First-principles data

crystal	space group	method	ΔH$_{f}$ [eV atom⁻¹]	expt.
KVO$_{3}$	Pbcm	revPBE+D3	-2.3	formation enthalpy -1170 kJ/mol (orthorhombic)